{"formula": "VPt", "sg": "P4/mmm, tetragonal", "case": "(001) plane strained biaxially by -1%", "xc": "HSE12s+SOC", "calculated bandgap [eV]": 0.00}